First-principles data

At the the study of adsorption in the RPA (on RPBE's orbitals and structures) level, the (101̄0) hexagonal Nb₃W₂Si₃C surface [P6₃/mcm, no. 193] (sites: 2) shows a RPA energy of CO bound to a single surface atom minus that at its lowest-energy other site of -0.37 eV.
At the the study of adsorption in the RPA (on RPBE's orbitals and structures) level, the (0001) surface of ZrMo2C2 [R-3m] (sites: 2) shows a RPA energy of CO bound to a single surface atom minus that at its lowest-energy other site of -0.01 eV.
According to the study of adsorption in the RPA (on RPBE's orbitals and structures), the (110) surface of ZrAs2 [I4/mcm] (sites: 2) has a RPA energy of CO bound to a single surface atom minus that at its lowest-energy other site of -0.42 eV.
At the the study of adsorption in the RPA (on RPBE's orbitals and structures) level, the (111) tetragonal Ir₂ZrAl surface [P4/mmm, no. 123] (sites: 2) shows a RPA energy of CO bound to a single surface atom minus that at its lowest-energy other site of -0.28 eV.
According to the study of adsorption in the RPA (on RPBE's orbitals and structures), the (0001) trigonal Ti₂CdN surface [P3̄m1, no. 164] (sites: 2) has a RPA energy of CO bound to a single surface atom minus that at its lowest-energy other site of 0.15 eV.
At the the study of adsorption in the RPA (on RPBE's orbitals and structures) level, the (001) tetragonal TiW₂Au surface [P4₂/mmc, no. 131] shows a RPA energy of CO bound to a single surface atom minus that at its lowest-energy other site of 0.37 eV.